First-principles data

Task: estimate the r²SCAN+rVV10 result for the band of the antisymmetric Si-O stretch of O bonded to Ga and Si (mixed with the Ga-O stretch of O bonded to Ga and Si; one mode per cell) at the reacting site after the step O-H* + O-SiH3* → (O)2SiH2* + H2 (earlier: SiH3(NiPr2) binds at O-H and loses NiPr2 as HNiPr2) on amorphous InGaZnO4 with 6.9 OH per nm² (1.2 nm² cell) (remark: such values missed their lab check in r2SCAN+rVV10; one small patch, and a learned potential made the glass; the product may have lower forms).
Answer: ν̃_harm 979 cm⁻¹ and harmonic wavenumber after deuteration (H → D) 968 cm⁻¹

Task: estimate the DFT (LDA) result for In-doped rutile TiO2 with 1 In replacing Ti and 1 interstitial H per 16 formula units (lowest arrangement found, stress-free, space group P1, the ideal rutile cell's axes a ≤ b) (remark: the same calculation in PBEsol on the r2SCAN+rVV10 structure missed its lab check; the rutile cell can't hold a distortion that may lower it).
Answer: ε∞ along a 6.95, ε∞ along b 7.01 and cc component of the high-frequency dielectric tensor ε∞ 8.20

Q: What does HSE06 on r²SCAN geometries give for an O atom (bonded to 1 In and 2 Ga; 3.53 Å from the defect) at interstitial H (charge -1; as a hydroxyl; nearest metals Ga at 2.3 Å, Zn at 2.6 Å, In at 2.7 Å, Ga at 2.8 Å and In at 2.8 Å) in a-In–Ga–Zn–O with cation ratio In:Ga:Zn = 3:1:2 (remark: such values missed their lab check; a learned potential made the glass; it may ionize in a larger cell; metals trap two of the electrons, and in HSE06 such forms are almost never as stable as charge +1)?
A: The oxygen-17 quadrupolar coupling C_Q is 5.34 MHz.

Task: estimate the ωB97M-V//ωB97X-D3(BJ) result for the product complex of the gas-phase ligand exchange Ni(acac)2 + Al(CH3)2Cl → Ni(acac)Cl + Al(acac)(CH3)2 (triplet; acac: acetylacetonate) (remark: not checked against measurements; a ground state's spin is unsure).
Answer: H_rel (298 K, separated reactants as zero) -152.4 kJ mol⁻¹